DFT results

Q: What does r2SCAN molecular dynamics give for the recoil ejection of HfBr from the surface of reconstructed bare m-HfO2 (001), with O swapped for 2 Br at 2.8 nm⁻² (outward normal recoil of the entire HfBr group, E = 15.04 eV (3 Hf-O + 1 Hf-Br bonds to the substrate, Hf depth 2.47 Å from the topmost atom), 1.06 nm² lateral cell, 0 K, 1 trajectory) (remark: may be off, as the trajectory didn't conserve energy well)?
A: The PE gain (t = 190.48 fs) is 10.88 eV.

Q: What does r2SCAN molecular dynamics give for the recoil ejection of Ga from the surface of clean β-Ga2O3 (010) surface after reconstruction (20.55 eV recoil of an Ga lying 0.29 Å below the topmost atom (4 Ga-O bonds to the surface) at 50° to the outward normal, random open azimuth, 1.37 nm² supercell, 0 K, one trajectory)?
A: The PE gain (t = 97.96 fs) is 9.47 eV, the PE gain (t = 117.53 fs) is 10.00 eV and the PE gain (t = 139.33 fs) is 10.54 eV.

Task: estimate the r2SCAN molecular dynamics result for the recoil ejection of Ti from the surface of (100) surface of TiN, initially bare, with 11.2 oxygen atoms added per square nanometer (Ti launched straight out along the surface normal, E_recoil = 23.52 eV, 1×Ti-N + 4×Ti-O bonds, 0.42 Å under the highest atom, A = 0.71 nm², T = 0 K, one run).
Answer: PE gain (t = 53.42 fs) 15.56 eV, PE gain (t = 66.7 fs) 17.13 eV, PE gain (t = 81.44 fs) 17.64 eV, PE gain (t = 94.71 fs) 17.99 eV and PE gain (t = 111.42 fs) 18.26 eV

Task: estimate the r2SCAN molecular dynamics result for the recoil ejection of F from the surface of F-modified Mo(110) (14.3 F nm⁻² added to the bare surface) (0.84 nm² slab at 0 K, outermost F with 2 bonds to substrate Mo, launched at 5.598 eV along the outward normal, single run).
Answer: PE gain (t = 7.41 fs) 1.18 eV, PE gain (t = 16.27 fs) 2.75 eV, PE gain (t = 25.51 fs) 3.72 eV, PE gain (t = 39.66 fs) 4.35 eV and PE gain (t = 56.27 fs) 4.56 eV